Q: What does G0W0 with spin-orbit coupling give for orthorhombic Na$_2$SnBrCl$_3$ in #44?
A: The theoretical bandgap is 2.93 eV.

Q: What does Boltzmann equation in PET-MAD, on a structure that the potential relaxed and DFT didn't give for Mg2ZnF6 in P42/mnm (temperature: 300)?
A: The MLIP-BTE ⟨κ$_{lat}$⟩ at 300 K is 9.00 W/mK, the κ$_L$ along the highest-κ$_L$ direction (BTE, MLIP, 300 K) is 10.41 W/mK, the lowest principal lattice thermal conductivity (LTC) at 300 K from a phonon BTE calculation with a machine learning potential (MLP) is 8.30 W/mK, the ratio of maximum to minimum directional lattice thermal conductivity at 300 K from the Boltzmann transport equation with a machine learning interatomic potential is 1.25, the mean phonon thermal conductivity κ$_{ph}$ at 300 K for isotopically pure material (Boltzmann transport, machine-learned force field) is 9.12 W/mK and the average phonon broadening relative to mode frequency at 300 K from the BTE with a machine-learning force field is 1.89 %.

Task: estimate the a model fitted to full electron-phonon transport (PBEsol, on bands fitted to HSE06's, with spin-orbit coupling) result for alphaII-VO(PO$_4$) (carriers: holes).
Answer: optimal orientation-averaged p-type S²σ from a model fitted to full e-ph matrix elements 3.9 μW/(cm K²)

Q: What does GGA-PBEsol give for hexagonal Ni$_3$In$_2$Ga in #187?
A: The K$_0$ is 128 GPa.

Q: What does HSE06 hybrid DFT give for SrSi4O9 in P-6c2?
A: The theoretical bandgap is 6.27 eV.

Q: What does r2SCAN meta-GGA give for cubic ThMgNi$_4$ in #216?
A: The volume is 14.6 Å³/atom.

Q: What does Boltzmann transport at a constant relaxation time (r2SCAN's bands fitted to HSE06's, with spin-orbit coupling) give for Li2LaScMg2Sb4 in P-3m1 (temperature: 300, bands: hse06, doping: 20)?
A: The constant-relaxation-time thermoelectric power for 10²⁰ electrons/cm³ at 300 K is -186 μV K⁻¹, the electron conductivity effective mass m*$_c$ (n = 10²⁰ cm⁻³, T = 300 K) is 0.52 m_e, the Fermi surface complexity factor at 300 K for an electron concentration of 10²⁰ cm⁻³ is 7.4, the power factor S²σ at optimal electron doping at 300 K for a relaxation time of 10 fs is 20.2 μW/(cm K²), the doping-optimised n-type power factor along the most favourable axis at 300 K for a 10 fs scattering time is 30.4 μW/(cm K²) and the n-type PF_best/PF_worst at 300 K and the optimal doping for the best axis is 591.8.

Q: What does r2SCAN+U give for cubic Ba$_2$VWO$_6$ in #225 (temperature: 300) (remark: without scattering by spins)?
A: The maximum directional κ$_L$ at 300 K from the r2SCAN+U phonon Boltzmann transport equation is 9.02 W/mK, the average κ$_L$ at 300 K without isotope scattering (r2SCAN+U, phonon BTE) is 9.12 W/mK, the κ$_L$ along a at 300 K (BTE, r2SCAN+U) is 9.02 W/mK, the lattice thermal conductivity along the b axis at 300 K (BTE, r2SCAN+U) is 9.02 W/mK and the phonon thermal conductivity in the c direction at 300 K from the BTE with r2SCAN+U force constants is 9.02 W/mK.